When IrCo4Al5 (P4/mmm) is calculated with r2SCAN, the c33 is 365.4 GPa, the c44 is 155.5 GPa, the Poisson's ratio ν_H in the Hill approximation is 0.234, the polycrystalline longitudinal elastic wave velocity v_l is 6.976 km/s, the transverse sound velocity v_t of the polycrystalline aggregate is 4.109 km/s and the θ_D from the mean sound velocity is 596.6 K.